First-principles data

Calculations on a (110) slab of tetragonal CHf4N3 (space group #123) (9.1-Å-thick slab) with r2SCAN yield a work function of 2.2 eV.
Calculations on a (100) slab of orthorhombic As3Ba2Ta (space group #63) (12.8-Å-thick slab) with HISS yield a work function of 2.0 eV.
With HSE06, we obtain for an isolated sheet of S2Se2TaW (remark: doubtful) a work function of 6.0 eV.
With r2SCAN+SOC, we obtain for a (010) slab of orthorhombic AlLuPt (space group #62) (8.7-Å-thick slab) a work function of 4.2 eV.
With HISS, we obtain for a (110) film of PdAuIn2 (about 12 Å thick) a work function of 4.6 eV.
Calculations on a (110) slab of tetragonal AlMoTi2 (space group #123) (6.8-Å-thick slab) with r2SCAN yield a work function of 4.6 eV.
Calculations on a (11-20) slab of trigonal Cu2Ga2MgSc (space group #164) (10.6-Å-thick slab) with r2SCAN yield a work function of 4.2 eV.
With HSE12s, we obtain for a (001) slab of orthorhombic HfPd2Pt (space group #63) (4.6-Å-thick slab) (remark: doubtful) a work function of 4.9 eV.
With r2SCAN, we obtain for the (110) surface of UAs (space group Pm-3m) (9.8 Å film) a work function of 3.7 eV.
Calculations on a (11-20) slab of hexagonal CN2VW2 (space group #187) (7.1-Å-thick slab) with optB88-vdW yield a work function of 4.5 eV.
Calculations on a (110) slab of tetragonal PdTi5 (space group #123) (4.1-Å-thick slab) with HSE06 yield a work function of 4.0 eV.
With WC, we obtain for an isolated sheet of ordered NbPtSe1.5S0.5Te2 (remark: doubtful) a work function of 4.5 eV.
With PBEsol, we obtain for the (100) surface of Sr2MgRhO6 (space group I4/m) (11.0 Å film) (remark: not the ground state; doubtful) a work function of 5.5 eV.
With rev-vdW-DF2, we obtain for a Cd atom occupying a Bi lattice site (site 2 of 4) in a sheet of Bi4S2Sb2Te7 (with 12.5% cadmium) (remark: doubtful) a work function of 5.6 eV.
With r2SCAN, we obtain for a film with its surfaces parallel to the (100) planes of CuNiO2 (around 7 Å in thickness, indices relative to the ordered structure's axes, outermost Cu exchanged for Li) (remark: doubtful) a work function of 4.8 eV.
With MVS, we obtain for a (100) slab of monoclinic Bi3Sb2Te2 (space group #12) (14.4-Å-thick slab) a work function of 3.9 eV.